- SrHfPt (space group P4/nmm), Zr substituting for Hf, 1 in 8: r2SCAN-L (remark: doubtful: it includes the strain energy of another functional's geometry) energy of substitution 0.05 eV